Calculated properties

Compound	Space group	Method	Remark	Highest zone-center phonon [cm⁻¹]
Au2Ba2InLuTe6	#12	PET-OMat-S (machine-learned potential)	without LO-TO splitting	151